Computed values

Mg₂Ga₂Se₃Te₂ (P3̄m1, #164) by PET-OMAD-S+D3(BJ) (machine-learned potential) → K_0 46 GPa
LaY₂InN (P4/mmm, #123) by PET-OMAD-S (machine-learned potential) → K_0 79 GPa